Simulation summary

Task: estimate the HSE06+SOC result for the interface of Si with SiGe (Ge content 40.625%) on Si(110).
Answer: conduction band offset of Si0.59375Ge0.40625 with respect to Si 0.0953 eV, valence band offset of Si with respect to Si0.59375Ge0.40625 -0.445 eV, calculated band gap of Si 1.12 eV and calculated band gap of Si0.59375Ge0.40625 0.772 eV